First-principles data

Calculations on an In atom (with a share of the trapped electrons; neighbours O at 2.08, 2.22, 2.36 and 2.56 Å; nearest metal Zn at 3.11 Å; 2.16 Å from the defect) at interstitial H (charge -1; as a hydroxyl; nearest metals In at 2.2 Å, In at 2.5 Å, Zn at 2.5 Å, In at 2.9 Å and Zn at 3.2 Å) in amorphous In-Zn oxide (In:Zn = 2:1) with HSE06 ΔSCF on r2SCAN geometries (remark: not checked against measurements; a learned potential made the glass; it may ionize in a larger cell; metals trap two of the electrons, and in HSE06 such forms are almost never as stable as charge +1; without the cell's charged background, about 0.2 eV higher per unit of positive charge) yield an In 3d core-level binding energy shift relative to the In average in the defect-free film of -0.85 eV. Calculations on the recoil ejection of N from the surface of free h-BN monolayer in vacuum (kicked atom N, the highest in the slab, with 3 N-B bonds to the surface, launched at 25° to the outward surface normal, azimuth random among open directions, cell area 4.06 nm², 0 K) with r2SCAN molecular dynamics (remark: from the kinematics of one elastic head-on hit from behind, so not a sputtering threshold) yield a kinematic minimum of the He ion energy for producing the threshold recoil of 29.2 eV, a kinematic minimum of the Ne ion energy for producing the threshold recoil of 20.8 eV, a kinematic minimum of the Ar ion energy for producing the threshold recoil of 26.2 eV, a kinematic minimum of the Kr ion energy for producing the threshold recoil of 41.1 eV, a kinematic minimum of the Xe ion energy for producing the threshold recoil of 57.9 eV and a critical electron-beam energy for recoil ejection of 116 keV. Calculations on an O atom (bonded to 3 Al at 1.81 to 1.83 Å; 2.4 Å from the defect's centre; 3.9 Å into the amorphous Al2O3 from the other interface) at an O vacancy (charge 0; 5.2 Å into the amorphous Al2O3 from the interface) in a stack of amorphous ZrO2 on amorphous Al2O3 with HSE06 ΔSCF (remark: atoms' shifts narrowly missed their lab check; one small model of the interface; includes this model's interface dipole) yield an O 1s core-level shift with respect to the mean binding energy in the interior of a-ZrO2 without the defect of 0.98 eV. Calculations on Ir(C2H4)2Cp adsorbed on Ir(211) precovered with 7.7 NH per nm² (supercell area of 1.82 nm²) with rev-vdW-DF2 yield a shortest Ir_ads–Ir_surf distance of 2.57 Å, a d_min(C–Ir), adsorbate C to surface Ir of 2.13 Å, a longest Ir-C bond length in the adsorbate of 2.21 Å and a d_max(C-C) within the adsorbate of 1.52 Å. With LDA, we obtain for perovskite BaTiO3 with 1 La for Ba and 1 Na for Ba in 8 formula units (lowest arrangement found, stress-free, space group Cm, pseudocubic axes a ≤ b ≤ c, single domain at 0 K and fixed strain) (remark: the same calculation in r2SCAN+rVV10 missed its lab check; seems to include a switch that may be irreversible; the cell is polar, so this may be a frozen ferroelectric's response) a dielectric constant along a between fields of ±1 MV/cm of 237, an induced polarization P_ind (1 MV/cm, E ∥ a, stiffer sense) of 11.19 μC/cm2, an energy storage density (ESD) at 1 MV/cm in the stiffer of the ±a directions of 4.46 J/cm³, a dielectric polarisation induced along a by a 1 MV cm⁻¹ field in the higher-permittivity sense of 30.63 μC/cm2 and a stored energy density at 1 MV/cm along a (softer field polarity) of 5.40 J/cm³. Calculations on borosilicate glass with four B for every 15 Si, containing one interstitial Ir atom (charge state +3, EF at midgap, averaged over the lowest-energy site of each cell) with r2SCAN+rVV10 on r2SCAN geometries (remark: not checked against measurements; the glass is a bond-switching model) yield a formation energy in the Ir-rich limit (bulk Ir reference) of 11.88 eV and a dissolution energy with respect to a free Ir atom of 4.30 eV. Calculations on Sn replacing Ga near the interface of an amorphous Al2O3 layer on amorphous InGa3Zn2O8 (0.7 Å into the amorphous InGa3Zn2O8 from interface 1, at a site bonded to 4 O, Fermi level at the VBM of amorphous InGa3Zn2O8, against grey Sn and α-Ga) with HSE06 (remark: one site in one model; includes a wider rearrangement of the stack; not converged with the cell's size; a hybrid's energy for a metal is a doubtful reference; not checked against measurements) yield an E_form(q = -1) of 4.32 eV. Calculations on interstitial Ar (Ar_i) diffusion in ZrSi2 (zirconium disilicide) (space group Cmcm, #63) (kick-out configuration with Ar in place of Si at the energy minimum, transport along the fastest axis [100]) with r2SCAN + harmonic transition-state theory (remark: not checked against measurements; the small cell strains the saddle, raising its energy; one saddle of the network is mostly a move of host atoms, with an assumed prefactor; most of the impurity would be trapped at vacancies, so a measured diffusivity would be lower; reaching this path from the most stable site may cost more) yield a log10 diffusivity (m²/s, T = 100 °C) of -17.8, a log10 diffusivity (m²/s, T = 400 °C) of -13.0, a log10 diffusivity (m²/s, T = 800 °C) of -10.8, an effective activation energy of diffusivity, −kB d(ln D)/d(1/T), at 400 °C of 0.79 eV and a log10 D0 (D0 in m²/s, T = 400 °C) of -7.1. Calculations on an O atom (bonded to 1 Ga and 2 Zn; 3.72 Å from the defect) at an O vacancy (charge +2; the missing O was bonded to 2 Ga and 1 Zn; nearest metals Zn at 2.1 Å, Ga at 2.1 Å, Ga at 2.5 Å, Ga at 3.1 Å and Ga at 3.7 Å) in amorphous Ga-Zn oxide (Ga:Zn = 1:1) with r2SCAN (remark: such values missed their lab check; a learned potential made the glass; includes a lasting rearrangement of the glass) yield a NQCC C_Q for ¹⁷O of 5.27 MHz and an asymmetry parameter of the nuclear quadrupole interaction of 0.60. With r2SCAN+rVV10, we obtain for an O atom (in OH; bonded to H, and to 3 Rh of the surface) of the adsorbed product of the step H2O → OH* + H* (H2O dissociates at a bond to H) on clean Rh(111) (adsorbed at an areal density of 1.01/nm²) (remark: the product may have lower forms) a bonded O–H distance of 0.96 Å, an oxygen–rhodium bond distance to the surface of 2.14 Å and a height above the topmost non-hydrogen atom of the adsorbate-free surface of 1.5 Å. With r2SCAN, we obtain for Ge on Zr's site next to Si on Zr's site in monoclinic ZrO2 (space group P21/c) (charge +1, C1 symmetry, local vibrational mode: the 2nd highest of 3, mainly a stretch of O-Si) (remark: its lab check passed, but had no case like this) a harm. freq. of 890 1/cm, a harmonic frequency with the defect's ²⁸Si replaced by ³⁰Si of 884 1/cm and an ω_harm (¹⁶O→¹⁸O, one O at 1.64 Å from defect Si) of 858 1/cm. Calculations on Ti-O bond breaking by H2O in the water-solvated Ti(OH)2F-OTi(OH)3 cluster model of TiO2 (hydrolysis in pure water, 3 additional explicit water molecules) with ωB97M-V/C-PCM//B3LYP-D4 (remark: this method missed its lab check; the change with temperature is unreliable; the metal has fewer neighbors than in many solids, so may react far more easily than its film; the metal may hold too few waters; ωB97M-V's barriers on metals are below measured ones; forms with a further bridge, which can be much lower, were left out) yield a log10 of the reaction rate per bond in 1/s from the Eyring equation for pure water at 80 °C of 3.9. With r2SCAN+rVV10, we obtain for Pca2₁ Hf0.5Zr0.5O2 with 6.25% Al on cation sites, compensated by vacancies on 1.56% of O sites (in-plane lattice fixed to the polar phase's (001) plane at +1% biaxial strain, most stable orientation of this phase, one Hf15Zr15Al2O63 special quasirandom structure) an effective coordination number of aluminum of 5.0, a mean bond length around Al of 1.899 Å, an effective coordination number of hafnium of 6.5, a mean bond length around Hf of 2.127 Å, an effective coordination number of zirconium of 6.5 and a mean bond length around Zr of 2.137 Å. Calculations on Ir adatom at a close-packed Au(100) step with PBEsol (remark: the adatom is metastable, as it's lower once it enters or rearranges the surface; functionals disagree on its spin) yield an energy at the lower step edge relative to the terrace of -0.294 eV. With r2SCAN + T-matrix and Boltzmann transport, we obtain for Pt on Al's site in alpha-Al2O3 (space group R-3c) (charge -3, Pt relaxed off the site, no free-carrier scattering, 1e20 defects/cm³, averaged over directions) (remark: this method missed its lab check on dopants that give free carriers; the defect's scattering is probably a little low; may not be converged in the phonon mesh) a κL (300 K, boundary MFP 20 nm) of 9.08 W/(m K), a κL (300 K, boundary MFP 100 nm) of 12.6 W/(m K) and a κL (300 K, boundary MFP 1000 nm) of 16.5 W/(m K). With r2SCAN molecular dynamics, we obtain for the recoil ejection of Zn from the surface of hexagonal (wurtzite) ZnO(10-10), starting from the bare surface, with 2 Cl in place of O at 1.5 per nm² (kick along the outward normal to the Zn atom, which has 2 Zn-O and 2 Zn-Cl bonds to the surface and lies 2.85 Å below the highest atom, 1.34 nm² cell at 0 K, one trajectory after a recoil of 13.85 eV, the departing fragment being the kicked atoms with any ligands that hung on them, less any that have broken away) a maximum decelerating force on the outgoing fragment of 4.00 eV/Å and a vertical rise of the escaping fragment at the force maximum of 0.71 Å. Calculations on the reaction Si-C + CH3OH → Si-OCH3 + H-C of one molecule with one Si-C bond in Si40O40N18C10H14 model of amorphous SiOCN with 11 at.% hydrogen (for one representative 1.84 Å Si–C bond, attacked Si coordinated by 1 O and 3 C, leaving C by 2 H and 2 Si, at 105°, 109° and 114° to the breaking bond) with PBE0-D3(BJ) on r2SCAN+rVV10 geometries (remark: not checked against measurements; the glass is a bond-switching model) yield an energy of the molecular precursor state relative to the gas-phase molecule plus the empty glass of -0.80 eV. With r2SCAN-D4/SMD//B3LYP-D4, we obtain for the aqueous-phase hydrolysis of the Zn-Te linkage by H3O⁺ in the Zn(OH)(H2O)2-TeH cluster representing ZnTe (3 additional explicit water molecules, 1 M etchant, hydrolysis) (remark: this method missed its lab check; includes the metal's uptake of water; the metal may hold too few waters) a Gibbs free energy of association of the separated reactants into the reactant complex at 25 °C of -39.9 kJ/mol, a relative Gibbs free energy of the Zn–Te cleavage TS at 25 °C (separated reactants = 0) of 3.8 kJ/mol and a Gibbs free energy of the product complex relative to the separated reactants at 25 °C of -18.4 kJ/mol. Calculations on Mo(N(CH3)2)4 adsorbed on Si-terminated tetragonal MoSi2(112) precovered with 4.8 H per nm² (supercell area of 1.65 nm²) with rev-vdW-DF2 yield a shortest Mo_ads–Mo_surf distance of 2.80 Å, a d_min(Mo–Si), adsorbate Mo to surface Si of 2.89 Å, a d_min(N–Si), adsorbate N to surface Si of 1.84 Å, a longest Mo-N bond length in the adsorbate of 2.39 Å and a longest C-N bond length in the adsorbate of 1.49 Å. With LC-ωPBE-D3(BJ)/SMD//B3LYP-D4, we obtain for aqueous Ge-O scission with H3PO4 as the etching species (Ge(OGeH3)(OH)2-OGeH3 cluster for GeO2) (3 additional explicit water molecules, 1 M etchant, associative mechanism) (remark: this method missed its lab check) a Gibbs free energy of association of the separated reactants into the reactant complex at 25 °C of 3.8 kJ/mol, a ΔG(INT1, adduct) at 25 °C relative to separated reactants of 27.5 kJ/mol, a G(INT2, adduct) − G(separated reactants) at 25 °C of 17.5 kJ/mol, a Gibbs free energy of TS2 (Ge–O bond cleavage) relative to the separated reactants at 25 °C of 33.8 kJ/mol and a Gibbs free energy of the product complex relative to the separated reactants at 25 °C of 10.6 kJ/mol. Calculations on Cl migration along the fcc Cu Σ11 (113)[1-10] symmetric tilt GB with r2SCAN (remark: this method missed its lab check) yield an activation energy Q for diffusion parallel to [1-10], incl. any defect formation of 1.17 eV, an activation energy Q for diffusion parallel to [33-2], incl. any defect formation of 1.40 eV, an activation energy difference relative to bulk diffusion, along the easiest direction of -0.27 eV and a minimum Qgb plus segregation energy, relative to lattice diffusion of -0.78 eV. Calculations on the (Hf_In–F_i) defect complex in bixbyite indium oxide (space group Ia-3, #206) (lowest formation energy configuration for each q) with HSE06 (remark: not checked against measurements) yield a formation energy change ΔE_form of the defect in charge state 0 for a -1.5% hydrostatic change in cell volume of 80 meV, a formation energy change ΔE_form of the defect in charge state 0 for a +1.5% hydrostatic change in cell volume of -77 meV, an E_f(ε) − E_f(0) for charge state q = 0, biaxial strain ε = -2% in the (001) plane, most favorable orientation of 127 meV, an E_f(ε) − E_f(0) for charge state q = 0, biaxial strain ε = +2% in the (001) plane, most favorable orientation of -93 meV, a formation enthalpy change of the defect in charge state 0 with uniaxial loading along [110] to -1% strain, preferred orientation of -4 meV and a formation enthalpy change of the defect in charge state 0 with uniaxial loading along [110] to +1% strain, preferred orientation of -40 meV. Calculations on substitutional La on the Ta site in amorphous TaC (site-averaged) with PBEsol on r2SCAN geometries (remark: not checked against measurements; a learned potential made the glass; sites were chosen for an easy hop of the host's atom) yield a binding energy with an adjacent tantalum vacancy, positive when binding is favorable of 1.90 eV. Calculations on the reaction SiH3Cl* → SiH2Cl* + H* on Ni-terminated δ-Ni2Si(100) (axes b < a < c) precovered with 5.7 CO per nm² (supercell area of 1.05 nm²) with r2SCAN+rVV10//rev-vdW-DF2 (remark: the same calculation in rev-vdW-DF2 missed its lab check on clean surfaces' barriers; the layer rearranges into a higher form than its reference, and a lower one may exist) yield an activation energy of the reverse reaction from the separately adsorbed products of 0.11 eV, a transition-state energy relative to the gas-phase reactant of -1.61 eV and a coverage-induced shift of the transition-state energy from its clean-surface value, both relative to the gas phase of 0.47 eV. With r2SCAN on r2SCAN+rVV10 geometries, we obtain for a surface C atom (bonded to 3 H, and to N of the adsorbate; 1.0 Å below the adsorbate-free surface's top heavy atom) beside reacted NH (turned into CH4N (with CH3 from the slab, on Si)) on α-cristobalite SiO2(101) slab terminated by 2.4 Me3SiO and 2.4 OH groups per nm² of surface (adsorbed at an areal density of 0.61/nm²) (remark: one of several forms of this termination; other products may be lower) a ground-state Bader charge of C of 0.37 e and a Bader charge of C with the core hole (hole charge included) of -0.74 e. Calculations on dissolved V in TaN (space group P-62m) (rich limits set by the pure elements or spontaneous vacancies, ignoring other compounds) with optB86b-vdW on r2SCAN geometries (remark: not checked against measurements; may not be converged with the cell's size; this route is in doubt) yield an equilibrium interstitial diffusion activation energy Q in the Ta-rich limit, measured from its lowest-energy site of 8.27 eV and an equilibrium interstitial diffusion activation energy Q in the N-rich limit, measured from its lowest-energy site of 10.95 eV. With r2SCAN-D4/SMD//B3LYP-D4, we obtain for the aqueous cleavage of the Si-Si bond of SiH(OSiH3)(SiH3)-SiH3 (a cluster model of silicon's native oxide) by water (helped by NH3) (3 further explicit waters, etchant at 1 mol/L, associative path) (remark: this method missed its lab check) a Gibbs free energy of the product complex relative to the separated reactants at 25 °C of -77.8 kJ/mol. With DD-r2SCAN, we obtain for the (As_Si–H_i) defect complex in 4H-silicon carbide (k-type Si site, M = 1 μB (q = +1), M = 0 μB (q = 0), metastable structure at q = +1) (remark: one charge is never the lowest (negative U); such values missed their lab check) an Eem for electron capture at q = +1 (vertical, if radiative) of 2.06 eV, a Franck-Condon photoionization energy for electron release from charge 0 of 3.28 eV, a vertical emission energy for radiative capture of a hole by the defect in charge state 0 of 0.22 eV and a vertical optical ionization energy, hole to the valence band, initial charge state +1 of 1.44 eV. With r2SCAN, we obtain for an In atom (bonded to 6 O; 3.72 Å from the defect) at an O vacancy holding one H (charge +1; as H on metal; the missing O was bonded to 2 In and 2 Ga; nearest metals Ga at 1.9 Å, In at 2.3 Å, Ga at 2.5 Å, In at 2.8 Å and Ga at 3.6 Å) in amorphous multicomponent oxide with In, Ga and Zn cations in a mole ratio of 2:3:1 (remark: not checked against measurements; a learned potential made the glass; without the cell's charged background, about 0.2 eV higher per unit of positive charge; with the core hole its sign may differ) an In 1s binding energy shift without final-state effects, relative to the In average in the defect-free film of 0.26 eV and an initial-state ΔBE(In 1s) vs. the same atom without the defect of 0.16 eV. Calculations on the reaction TaH3Cp2(g) + 2/3 Si3H8(g) → TaSi2(s) + 2 CpH(g) + 19/6 H2(g) with ωB97M-V with measured sublimation enthalpies and rev-vdW-DF2's formation energy of the solid (remark: this method missed its lab check) yield a reaction enthalpy ΔH at T = 298 K of -0.87 eV. With LAK on r2SCAN geometries, we obtain for a Ga atom (bonded to 5 O; 3.74 Å from the defect) at interstitial H (charge -1; as H on metal; nearest metals Zn at 1.8 Å, In at 1.9 Å, Ga at 2.9 Å, Zn at 2.9 Å and In at 3.1 Å) in amorphous multicomponent oxide with In, Ga and Zn cations in a mole ratio of 1:4:1 (remark: such values missed their lab check; a learned potential made the glass; usually not the lowest form at this charge) a C_Q(⁷¹Ga) of -12.0 MHz. Calculations on the (N_O–Vac_La) defect complex in A-type lanthanum oxide (charge +2, at a 4-fold site of O, C1 symmetry, local vibrational mode: the 2nd highest of 3, mainly a stretch of O-N) with HSE06 at r2SCAN's lattice (remark: its lab check passed, but had no case like this) yield a harm. freq. of 1303 1/cm.